Calculated properties

hybrid DFT (HSE06) run on MgZn2-type ScTc2 finished: density of states within about 0.4 eV of the Fermi level = 0.677 states/eV per atom
PET-OMat-S (machine-learned potential) run on Rh2ZnSn4 intermetallic (space group R-3m, no. 166), (10-11) slab, d_slab = 3.7 Å finished: surface energy = 0.7 J/m2
HSE12s run on hafnium tin selenide (HfSn2Se6) (space group P-31m, no. 162), atomically thin sheet, 3 ML finished: electron affinity = 5.7 eV
PET-MAD-S 1.6 (machine-learned potential) run on HfPt6Ag intermetallic (space group P4/mmm, no. 123), neutral Pt_Ag defect, 32-atom cell, chemical potentials of the pure elements finished: formation energy = 0.2 eV
DFT (LDA) run on In6AlP5Sb2 (space group R3m, no. 160), neutral v_Sb defect (next to 1 Al and 3 In), simulation box of 42 atoms (remark: doubtful: the moment doesn't fit the electron count, so bands are partly filled on this k-mesh) finished: net spin moment of the cell = 0.550 μB, largest spin moment on one atom = 0.058 μB
r2SCAN+SOC run on cesium lithium mercury fluoride (CsLiHgF6) (space group P312, no. 149) (remark: doubtful: the cells may differ in a second way, such as a distortion that only some of them made, so their differences needn't come from the stated change) finished: density of states within about 0.4 eV of the Fermi level = 0.606 states/eV per atom
HISS run on Pb3CdSeTe3(010) surface (space group Amm2, no. 38), d_slab = 22.0 Å finished: ionization energy = 5.0 eV
r2SCAN+rVV10 run on Sc3Pd2Ni intermetallic (space group P-3m1, no. 164), (10-10) slab, d_slab = 11.8 Å finished: surface energy = 1.7 J/m2
hybrid DFT (HSE06) run on beryllium indium aluminum selenide (BeInAlSe4) (space group I-4, no. 82), Sn_In defect, 1 out of 8 finished: theoretical widest gap near the Fermi level = 1.663 eV, theoretical gap between filled and empty levels = 0.000 eV
DFT (r2SCAN) run on V3S4 (trivanadium tetrasulfide) (space group C2/m, no. 12), (010) slab, d_slab = 7.9 Å (remark: not the ground state; doubtful) finished: net magnetic moment = 0.7 μB/atom
DFT (r2SCAN) run on alpha-zinc orthovanadate finished: formation energy = -2.2 eV/atom
hybrid DFT (HSE06) run on Pd9AuSn2 intermetallic (space group P4/mmm, no. 123), neutral v_Pd defect (site 4 of 4), 24-atom cell, chemical potentials of the pure elements (remark: doubtful: it includes the strain energy of another functional's geometry) finished: formation energy = 1.1 eV